DFT results

| crystal | symmetry | system | functional | remark | result | expt. |
|---|---|---|---|---|---|---|
| ordered Cd0.375Hg0.375Zn0.25Se | Cmm2, orthorhombic | neutral Va_Zn (site 1 of 2), 32-site supercell, all Δμ = 0 relative to the elemental phases | hybrid DFT (HSE06) | doubtful: it includes the strain energy of another functional's geometry | defect formation energy 4.06 eV | - |
| Ag4Zn4InGa3 | P3m1 | - | DFT (r2SCAN) | - | bulk modulus 80 GPa | - |
| Mg2SiO4 (magnesium orthosilicate) | P-3m1, trigonal | Ta_Mg (site 1 of 2), 1/8 substitution | DFT (PBEsol) | - | substitution energy 5.21 eV | - |
| MgNi6As3P | P-6m2 | - | r2SCAN-L | doubtful: it includes the strain energy of another functional's geometry | energy of formation -0.33 eV per atom | - |
| Sc3RuCo2Ga3 | P31m | - | DFT (PBEsol) | - | density of states within about 0.4 eV of the Fermi level 0.808 states/eV per atom; spin polarisation near the Fermi level -2.23 %; largest spin moment on one atom 0.181 μB | - |
| V8Ni7Rh | Imm2, orthorhombic | - | DFT (r2SCAN) | - | mean distance from Ni to its 13 nearest neighbours 2.624 Å | - |
| Mg6PtIn2 | P31m, trigonal | Ag_In, 1/12 substitution | HSEsol | - | density of states within about 0.4 eV of the Fermi level 0.303 states/eV per atom | - |
| YOs2Si2 | I4/mmm, tetragonal | neutral Os_i, 25-site supercell, all Δμ = 0 relative to the elemental phases | WC | doubtful: it includes the strain energy of another functional's geometry | defect formation energy 4.04 eV | - |
| Ag3SbTe4 | C2/m, monoclinic | - | DFT (PBEsol) | - | density of states within about 0.4 eV of the Fermi level 0.434 states/eV per atom | - |
| SrIr2In2 | I4/mmm, tetragonal | (100) surface plane, 6.7 Å thick film | DFT (PBEsol) | - | work function 4.14 eV | - |
| HfGaAl | P4/nmm, tetragonal | (001) surface plane, 20.9 Å thick film | DFT (PBEsol) | - | density of states within about 0.2 eV of the Fermi level 0.468 states/eV per atom | - |
| Sc6In2O | Fm-3m, cubic | (111) surface plane, 15.4 Å thick film | hybrid DFT (HSE06) | - | work function 3.90 eV | - |
| Cu2ZnSiSe4 | P1 | - | sX-LDA | - | calculated band gap 1.50 eV | Cu2ZnSiSe4 (wurtz-stannite, Pmn21): band gap 2.2 eV (300 K, indirect) |
| CuSn2Sb3 | Cc | Pb substituting for Sn (site 2 of 2), 1 in 12 | hybrid DFT (HSE06) | - | substitution energy 0.35 eV | - |
| YAgSnTe3 | P21/m, monoclinic | (001) surface plane, 9.4 Å thick film | hybrid DFT (HSE06) | - | surface energy 0.27 J/m² | - |
| Ti8C3N5 | P-1 | - | DFT (r2SCAN) | - | density of states within about 0.4 eV of the Fermi level 0.335 states/eV per atom | - |